Calculated properties

| crystal | symmetry | case | functional | remark | result | experiment |
|---|---|---|---|---|---|---|
| sodium disilicate | Ccc2, #37 | - | r2SCAN meta-GGA | - | largest O–ligand distance in the first coordination shell 1.647 angstrom | - |
| Au2As | Fd-3m | - | WC | - | density of states within about 0.2 eV of the Fermi energy 0.253 states/eV per atom | - |
| zinc pyrophosphate | C2/m, #12 | in the unit cell of Zn2As2O7 | DFT (PBE) | - | calculated minimum direct band gap 3.153 eV | - |
| CuAu-I Ga0.5Al0.5As | - | +2% biaxial strain parallel to (001), zero out-of-plane strain | SCAN | - | ΔE vs. the undeformed cell 9.498 meV per atom; mean in-plane stress (negative in compression) 3.160 GPa | - |
| LuInN2 | P3m1 | - | DFT (PBE) | - | calculated minimum direct band gap 1.084 eV | - |
| Al2GaYN4 | Pm, #6 | - | r2SCAN meta-GGA | - | harmonic mean of the directional hole effective masses 2.307 mₑ | - |
| B2 CoFe | Pm-3m | -3% biaxial strain in the (001) plane | r2SCAN meta-GGA | - | density of states within about 0.2 eV of the Fermi energy 0.402 states/eV per atom; avg. Fermi velocity vF 5.945 10⁵ m/s; spin polarization near the Fermi level -37.66 %; largest local spin magnetic moment μ_spin 2.941 μB | unstrained Fe0.5Co0.5 (B2, Pm-3m): ordered moment = 3 μB (for Fe, ordered alloy, approximate value, polarised neutron diffraction) |
| ordered Mg0.5Zn0.5O | R-3m, #166 | -1.5% biaxial strain parallel to (0001) | rigid-ion Morse (force field) | without LO-TO splitting | highest-frequency Γ mode without LO–TO splitting 722 1/cm | - |
| VS | Cmcm | - | PET-OMat-S (machine-learned potential) | - | E_f -0.88 eV/atom | VS (B8, P63/mmc): formation enthalpy = -188 kJ/mol (298 K) |
| tetragonal sodium tantalate | - | - | DFT (PBEsol) | - | D_calc 7.012 g cm⁻³; mean distance to the closest neighbouring atom 2.086 angstrom; cell parameter a 5.491 angstrom; c 3.958 angstrom; mean distance d_avg of the 4 nearest atoms from the Na site 2.513 angstrom | a = 5.508, c = 3.882 Å (tetragonal perovskite, powder, sol-gel, 50 nm crystallites, X-ray diffraction); NaTaO3 (perovskite type, Pnma): density = 7.119 g/cm³ (X-ray cell volume) |
| rutile-type ZrO2 | P42/mnm | -0.5% biaxial strain in the (001) plane | DFT (PBEsol) | - | cell parameter a 4.829 angstrom; c 3.254 angstrom; D_calc 5.392 g cm⁻³; mean distance to the closest neighbouring atom 2.089 angstrom; shortest bond length from O to its first coordination sphere 2.089 angstrom; largest O–ligand distance in the first coordination shell 2.099 angstrom | unstrained ZrO2 (phase not stated): density = 6.1 g/cm³ (structural zirconia ceramic) |
| ordered Hf0.2Ti0.8N | I4/m, #87 | +3% [001] uniaxial strain | vdW-DF-cx | - | density of states within about 0.2 eV of the Fermi energy 0.426 states/eV per atom | - |
| Sr2SeSO6 | Pm, #6 | - | MACE-MPA-0 (machine-learned potential) | - | bulk modulus 55 GPa | - |
| Pb2HfTiO6 | Pmm2 | +0.8% biaxial strain in the (001) plane | r²SCANh | doubtful: the k-points may have missed a band edge, or a crossing of bands | calculated minimum direct band gap 3.514 eV | - |
| wurtzite boron arsenide | - | - | r2SCAN meta-GGA | - | me* 0.31 mₑ | - |
| CuNiCo2 | I4/mmm, #139 | - | DFT (PBE) | - | density of states within about 0.2 eV of the Fermi energy 1.121 states/eV per atom; avg. Fermi velocity vF 2.716 10⁵ m/s; spin polarization near the Fermi level -71.38 %; largest local spin magnetic moment μ_spin 1.661 μB | - |
| Ca2BiTaO6 | I4/m | - | DFT-LDA | - | atomic volume 13.6 Å^3/atom | - |
| Ti2PbSrO6 | P4/mmm, #123 | -2% [001] uniaxial strain | DFT (PBE) | - | atomic volume 12.2 Å^3/atom | - |
| ordered InP0.875As0.125 | R3, #146 | -1.2% [0001] uniaxial strain | DFT (PBEsol) | - | ΔE vs. the undeformed cell 1.061 meV per atom; uniaxial normal stress (compression negative) -1.082 GPa | - |
| nickel disilicide | Fm-3m, #225 | - | DFT (PBEsol) | - | density of states within about 0.2 eV of the Fermi energy 0.297 states/eV per atom; avg. Fermi velocity vF 6.581 10⁵ m/s | - |
| AlInO3 | R3c, #161 | +2% [1-100] uniaxial strain | DFT (PBEsol) | - | ΔE vs. the undeformed cell 3.516 meV per atom; uniaxial normal stress (compression negative) 5.579 GPa | - |
| TaAlCa2O6 | P4/mmm, #123 | - | HSEsol | - | calculated bandgap energy 2.96 eV | - |
| Cr3Si | Pm-3n | -3.6% biaxial strain in the (111) plane, other dimensions held | DFT (PBEsol) | - | calculated bandgap energy 0.00 eV | unstrained Cr3Si (A15, Pm-3n): band gap = 0 eV (metallic, no gap) |
| ordered In0.5Al0.5N | P3m1, #156 | in the unit cell of ScAlN2 | GW (G0W0 from PBE) | - | calculated minimum direct band gap 1.631 eV | In0.5Al0.5N (alloy, wurtzite, P63mc): optical gap = 2.56 eV (film, sputtered on sapphire, degenerate n-type 10^20-10^21 cm-3, Burstein-Moss shifted) |